Task: estimate the PBEsol+D3 result for AlO [I4/mmm].
Answer: volume 12.8 Å³/atom

Q: What does SevenNet-l3i5 (machine-learned potential) give for Y$_2$In$_2$S [R-3m]?
A: The energy of formation is -0.92 eV/atom.

Task: estimate the r2SCAN meta-GGA result for Cs$_3$Rb$_2$AuSb$_2$ [R-3m] (remark: without LO-TO splitting).
Answer: top optical phonon 161 cm-1

Q: What does v2-sregTM give for gallium selenide [P6$_3$/mmc]?
A: The density of states within about 0.2 eV of the Fermi level is 0.382 states/eV per atom and the mean Fermi velocity is 6.762 10⁵ m/s.

Task: estimate the HSE06 hybrid DFT result for RuPdSi [P4/nmm] (remark: doubtful: it relaxed to a cell whose proportions differ from the given one's by over 8%).
Answer: volume 14.9 Å³/atom

Q: What does DFT (PBEsol) give for dititanium nitride [P-3m1] (using the Hf$_2$N cell parameters)?
A: The lowest optical phonon at the zone centre (negative if imaginary) is 191.9 cm⁻¹, the electron-phonon coupling constant λ is 0.650 and the electrons' mean free path at 300 K is 1.891 nm.

Q: What does GAM give for ZrCo$_3$B [Pm-3m]?
A: The Poisson's ratio (Hill average) is 0.254, the longitudinal speed of sound in a polycrystal is 6.895 km/s, the transverse speed of sound in a polycrystal is 3.960 km/s and the elastic Debye temperature is 581.6 K.

Q: What does DFT (PBEsol) give for quaternary Heusler MnCoNiSn [F-43m] (-0.5% biaxial strain in the (001) plane) (remark: without LO-TO splitting)?
A: The top optical phonon is 237 cm-1.